First-principles data

| crystal | symmetry | method | bulk modulus B [GPa] |
|---|---|---|---|
| Zr$_{3}$TiTa$_{2}$Ge$_{4}$ | Amm2, No. 38 | PET-OMat-S (machine-learned potential) | 143 |
| CsTiTeSe | Cc, No. 9 | PBE0 | 12 |
| NaAgGa2Se4 | I-4 | MACE-MPA-0 (machine-learned potential) | 38 |
| SrYAgSSe$_{2}$ | Cmcm, No. 63 | PBEsol | 56 |
| CoNiCu$_{6}$ | R3m, No. 160 | EAM (force field) | 139 |
| InAl4P3Sb2 | R3m | PET-OMAD-S (machine-learned potential) | 64 |
| Cd$_{2}$Zn$_{4}$STe$_{4}$Se | Cm, No. 8 | PET-OMat-S (machine-learned potential) | 43 |
| ZrCoSi$_{3}$ | Cmmm, No. 65 | PBEsol | 164 |
| V5RhPt4 | P4/mmm | PET-OMat-S (machine-learned potential) | 227 |
| Ag$_{2}$SnS$_{2}$Te | Cmc2$_{1}$, No. 36 | PBEsol | 53 |
| Ca$_{2}$Pd$_{2}$Al$_{4}$SiGe | Amm2, No. 38 | HSE06 | 88 |
| MgNb$_{2}$Rh$_{3}$ | P4/mmm, No. 123 | PET-OMAD-S (machine-learned potential) | 168 |
| Mg4La3Sc | P4/mmm | PBEsol | 39 |
| Ta$_{3}$Ni$_{2}$ | I4/mmm, No. 139 | EAM (force field) | 138 |
| Mg2Cd3S4Te | I-4m2 | PET-OMat-S (machine-learned potential) | 49 |
| In$_{4}$BiSb$_{3}$O$_{8}$ | R$\bar{3}$m, No. 166 | SevenNet-0 (machine-learned potential) | 104 |